First-principles data

compound	symmetry	theory	remark	net magnetic moment μ [μ_B/atom]
LaPtTe	Pnma	r2SCAN	-	0.0
LaMoO3	Pnma, orthorhombic	HSE06	-	0.0
Hf3B4N	R-3m, rhombohedral	r2SCAN	-	0.0
ScInSe2	R-3m, rhombohedral	HSE06	-	0.0
CdCl2-type CdBr2	R-3m	r2SCAN+rVV10	-	0.0
K2PdH6	Fm-3m, cubic	r2SCAN+rVV10	-	0.0
Be2AsP	P2_12_12_1, orthorhombic	r2SCAN	-	0.0
BaTe2	P6_3/mmc, hexagonal	HSE06+D3	-	0.0
YAg3Te3	R3m, rhombohedral	r2SCAN+rVV10	-	0.0
CaPrSe2	P4/mmm, tetragonal	r2SCAN	4f moments left out	0.0
rutile NbO2	P42/mnm	r2SCAN	-	0.0
Ag3AlTe3	P2_1, monoclinic	r2SCAN+rVV10	-	0.0
LiMgHfB6	P-6m2, hexagonal	r2SCAN	-	0.0
Ba2SnTaO6	Fm-3m, cubic	r2SCAN	-	0.0
HgCd2SeS2	P3m1, trigonal	r2SCAN+rVV10	-	0.0
TiO2	Pbcn, orthorhombic	r2SCAN	-	0.0
Mg6NbO8	Pmma, orthorhombic	r2SCAN	-	0.0
AgMgAuSiTe4	I-4, tetragonal	r2SCAN+rVV10	-	0.0
AgCu3O2	R-3m, rhombohedral	r2SCAN+U	-	0.0
CdPt3O6	Cmmm, orthorhombic	r2SCAN	-	0.0
CaRe2N4	Pnnm	r2SCAN	-	0.0
SrCaVMoO6	Pc, monoclinic	r2SCAN	-	0.0
PbZnO2	Pnma, orthorhombic	HSE06	-	0.0
Ti3NbN4	P3m1, trigonal	r2SCAN	-	0.0
K2CoPt2S4	C2/m, monoclinic	r2SCAN	the magnetic order is undecided	0.0
Cs4Zn7Sn6Sb10	R3c, rhombohedral	HSE06	-	0.0
Pd2Be	R-3m	r2SCAN	-	0.0
K2LiTaSe2S2	Fmm2, orthorhombic	r2SCAN+rVV10	-	0.0
Cs7NbBi4	Pmn2_1, orthorhombic	r2SCAN	-	0.0
NO2F	Cmc21	r2SCAN+rVV10	-	0.0
Ba2Bi2O	Pccm	r2SCAN	-	0.0
La2Mg	I4/mmm	r2SCAN	-	0.3